Simulation summary

1. gaseous MoS3⁻, doublet, anion of: molybdenum trisulfide: ωB97X-D3(BJ) distance between the central Mo atom and a coordinating S atom 2.135 Å, S–Mo–S interatomic angle 120 degrees
2. hydrogen-passivated silicon (001) 2×1 surface having SB steps with rebonded edge atoms, reaction SiHSiH3(g) + H* → SiH2(SiH3)* (insertion in a surface bond) at a surface Si atom that is rebonded to a step, 4.73 nm² supercell: r2SCAN+rVV10 (remark: a structure isn't fully relaxed) ZPE(product) − ZPE(separated reactants) 0.11 eV
3. amorphous 5:1:3 indium-gallium-zinc oxide, In atom (bonded to 5 O; 3.70 Å from the defect) at an O vacancy (charge +2; the missing O was bonded to 3 In; nearest metals In at 2.1 Å, In at 2.4 Å, In at 2.5 Å, Ga at 3.1 Å and Zn at 3.5 Å): r²SCAN (remark: such values missed their lab check, which had only other elements; a learned potential made the glass) ¹¹⁵In nuclear quadrupole coupling constant (C_Q) 85 MHz, asymmetry parameter of the nuclear quadrupole interaction 0.88
4. Nb adatom on a free-standing 1H-MoSe2 monolayer with two neighbouring V_Se2 column vacancies, top and bottom Se missing in each: HSE06+rVV10 on r2SCAN+rVV10 geometries (remark: the same calculation in r2SCAN+rVV10 missed its lab check) −ΔE_ads at the most stable site, relative to the free atom 6.80 eV, saddle-point energy for permeation relative to the free atom -5.92 eV, lowest-energy-site energy with respect to an adatom on the pristine monolayer -4.53 eV, relative energy of the pass-through transition state (zero: adatom on pristine sheet) -3.65 eV
5. amorphous In-Zn mixed oxide with a molar In-to-Zn ratio of 1:5, O atom (neighbours Zn at 1.99 Å (which has 4 O), Zn at 2.00 Å (3 O), Zn at 2.01 Å (4 O), Zn at 2.15 Å (4 O); 2.68 Å from the defect) at an O vacancy (charge +1; the missing O was bonded to 4 Zn; nearest metals Zn at 1.8 Å, Zn at 2.1 Å, Zn at 2.3 Å, Zn at 2.6 Å and Zn at 3.6 Å): HSE06 on r2SCAN geometries (remark: a learned potential made the glass; it may ionize in a larger cell; this form is never the stable one in HSE06) local s spin magnetization inside the PAW sphere 0.006 electrons, on-site p spin magnetisation within the PAW radius 0.035 electrons
6. wurtzite GaN alloyed with Sc at 41.7% of the cation sites, single-domain (0001) epitaxial film, +3% biaxial strain, alloy modeled by one Ga28Sc20N48 SQS: DFT-LDA (remark: the same calculation in r2SCAN+rVV10 missed its lab check) d33,eff of a clamped film along the film normal 27.19 pm/V
7. tetragonal Hf2Si (space group I4/mcm), 0.2 atomic percent excess silicon: PBEsol + dilute-defect thermodynamics (remark: the same calculation in r2SCAN missed its lab check on diffusion in compounds; a lower path may exist) effective activation energy for Si-vacancy-mediated diffusion in the basal plane at 300 °C (formation + migration) 10.67 eV, E_a = E_f + E_m for diffusion in the ab plane mediated by Hf antisite-vacancy pairs at 300 °C, effective value 15.27 eV, E_a = E_f + E_m for diffusion in the ab plane mediated by Si antisite-vacancy pairs at 300 °C, effective value 5.00 eV, effective E_a of diffusion by the divacancy mechanism at 300 °C, basal plane, sum of formation and migration energies 8.40 eV, effective activation energy for Hf interstitial-mediated diffusion in the basal plane at 300 °C (formation + migration) 8.03 eV, effective activation energy for Si interstitial-mediated diffusion in the basal plane at 300 °C (formation + migration) 4.41 eV
8. the gas-phase reaction In(hfac)3 → In(hfac)2 + hfac, hfac: hexafluoroacetylacetonato: ωB97M(2)//PBE0-D3(BJ) (remark: not checked against measurements) bond dissociation enthalpy, ΔH_298 393.7 kJ/mol
9. conversion of Ta(NH2)I* to Ta(HI)(NH)* on N-terminated ε-TaN(10-11): optB88-vdW//rev-vdW-DF2 (remark: this method puts whole depositions too far uphill) ΔE of reaction with adsorbates at infinite separation 1.75 eV
10. zincite (ZnO), N-vacancy pair (N_O–V_Zn), charge 0, spin 1/2, about C1 symmetry, nucleus: O with 4 Zn at 1.92 to 1.99 Å, 2.79 Å from the atom with the most spin: r2SCAN on HSE06 geometries (remark: this charge is never the stable one) nuclear quadrupole coupling constant of ¹⁷O -0.97 MHz, atomic spin population (Voronoi partitioning) 0.015 electrons
11. a-TiO2 with an OH site density of 4.1 sites/nm², tricarbonyl(trimethylenemethane)ruthenium adsorbed on a full inhibitor layer of acetylacetone (enol) (bound by Hacac + OH* → C5H7O2* + H2O; 2.0 per nm²), surface cell area 1.46 nm²: ωB97M-V//r2SCAN+rVV10 (remark: not checked against measurements; one patch of a glass that a learned potential made) ΔE_ads for the molecularly adsorbed state (negative = stable) -0.88 eV
12. Mo(CO)6 on bare NiSi(010), Miller indices referred to the Pnma cell with b as the short axis, molecularly adsorbed at 0.89 per nm²: rev-vdW-DF2 (remark: not checked against measurements; the thin slab distorts; the surface is metastable, as it has a lower form; at best metastable, as a reacted form is lower in r2SCAN+rVV10; a bond of the surface opens) binding energy to the surface (negative if bound) -1.49 eV
13. a free-standing (001) film of 6 cation layers cut from polar orthorhombic (Pca21) ZrO2, polar axis c, with 3 H2O taken up on each face and 1 × (H⁺ taken off on the positive face and H⁺ added on the negative face) per 27 Å² cell: one-shot HSE06 on r2SCAN+rVV10 orbitals and geometries (remark: not checked against measurements) E_surf (mean of both faces, relative to the crystal and free H2O at 0 K) -0.4 J/m2, energy measured from the monoclinic (P21/c) bulk and a reservoir of free H2O at 0 K -38.8 meV per cation, relative energy of the parent bulk polymorph, referenced to bulk monoclinic P21/c 62.4 meV per cation
14. gaseous TaHF3, name: trifluorohydridotantalum: ωB97X-D3(BJ) Ta partial atomic charge (Hirshfeld) 0.80 e, H partial atomic charge (Hirshfeld) -0.12 e, least positive fluorine partial atomic charge (Hirshfeld) -0.23 e, max. Hirshfeld charge on one F atom -0.22 e, Hirshfeld spin population on the Ta atom 0.88, Hirshfeld spin population on the H atom 0.02
15. interstitial O at the asymmetric 48.9° grain boundary (1 -4 0)/(-10 -2 7) (Σ51) in bcc Mo, site ranked 3 of 121 from the most stable by a learned potential, 0.81 solute atoms per nm²: r²SCAN (remark: not checked against measurements; the solute changed the boundary's structure) solute segregation energy with respect to the most stable solute site in bulk Mo (negative for attraction) -2.77 eV
16. α-Al2O3 (space group R-3c), Hf on Al's site, neutral, 1 unpaired electron, 1e20 defects/cm³, 300 K, relaxation-time approximation: r2SCAN + T-matrix and Boltzmann transport (remark: this method missed its lab check; leaves out scattering by the defect's spin or reorientation; may not be converged in the phonon mesh) cut-off frequency below which phonon modes account for 50% of the lattice heat conduction 5.6 THz, phonon MFP at 50% thermal conductivity accumulation 28 nm